Calculated properties

Hf₀.₅Zr₀.₅O₂:(Gd,F) in the polar Pca2₁ phase, 12.5% cation-site Gd and 6.25% anion-site F, mechanically free, single SQS configuration Hf₁₄Zr₁₄Gd₄O₆₀F₄, uniform polarization flip, spacer layers turn polar and polar layers turn into spacers; r2SCAN (remark: not checked against measurements); ferroelectric switching barrier 75.0 meV per formula unit; ΔE between final and initial polarization states, E_final − E_initial, with dopants kept on their original sites 54.4 meV per formula unit; P_s = ΔP/2 along the c axis 46.0 μC/cm²
non-crystalline ZrSiO₄, one H2 molecule, at one cell's bottleneck, in a ring of 2 Zr, 3 Si and 5 O atoms, centred 1.96 Å from the nearest atom of the undisturbed glass, closest contact H to O 2.12 Å, at the transition state; r2SCAN+rVV10 (remark: a learned potential made the glass); highest harmonic frequency of the guest (host atoms fixed) 4300 1/cm; 2nd highest harmonic vibrational wavenumber of the guest in the rigid glass 960 1/cm; rigid-host harmonic frequency ω of guest mode 3 (in descending order of frequency) 760 1/cm; harmonic vibrational frequency of the guest's 4th highest mode with the glass atoms frozen 670 1/cm; harmonic vibrational frequency of the guest's 5th highest mode with the glass atoms frozen 580 1/cm
Sn-doped BaZrO₃ perovskite (4 Sn replacing Zr per 8 f.u.), stress-free crystal modeled by one SQS with P42/mmc symmetry, pseudocubic lattice constants a ≤ b ≤ c; r2SCAN+rVV10 (remark: not checked against measurements); a-axis lattice constant 4.158 Å; lattice parameter b 4.158 Å; c-axis length 4.158 Å; volume per f.u. 71.87 Å^3; average cation–anion–cation bond angle between linked octahedra 180.0 deg
zinc-blende SiGe in F-43m, Hg on Si's site, an ordered alloy, charge 0, spin 1, about C3v symmetry, nucleus: Si with 4 Ge at 2.39 to 2.41 Å, 2.39 Å from the atom with the most spin, mean of 6 alike; DD-PBE0 on HSE06 geometries (remark: the ground state is unsure); site spin magnetisation (Voronoi-cell integration) 0.036 electrons
cubic zinc-blende GaN with 37.5% of the cations substituted by Mg and 12.5% by W, zero pressure, one Ga₂₄Mg₁₈W₆N₄₈ SQS; r2SCAN+rVV10 (remark: not checked against measurements); a-axis lattice constant 4.611 Å
Au single adatom on one-layer WSe₂, 1.5% biaxial stretch; transition-state theory on HSE06//r2SCAN+rVV10 (remark: the same calculation in r2SCAN+rVV10 missed its lab check on barriers; the prefactor is assumed, and may be tenfold off; only a scale, as the barrier is under 3 kT); per-path rate constant for hopping in the lowest-barrier direction at 25 °C 4.9e+12 s⁻¹; per-path rate constant for hopping in the lowest-barrier direction at 100 °C 6.5e+12 s⁻¹; per-path rate constant for hopping in the lowest-barrier direction at 250 °C 9.5e+12 s⁻¹; per-path rate constant for hopping in the lowest-barrier direction at 400 °C 1.3e+13 s⁻¹
tantalum(III) nitride in Fm-3m, #225, free-standing 1.87 nm thick (110) film, number of atomic layers N = 12; r2SCAN (remark: magnetic here, unlike the bulk, perhaps spuriously); optimized spacing between layers 1 and 2, counted from the top surface 1.404 Å; optimized spacing between layers 2 and 3, counted from the top surface 1.590 Å; optimized spacing between layers 3 and 4, counted from the top surface 1.559 Å
gas-phase dissociation AlCl2(dmp) → AlCl2 + dmp, dmp: 3-dimethylaminopropyl; CCSD(T)//ωB97X-D3(BJ) (remark: not checked against measurements); BDE at 0 K 4.85 eV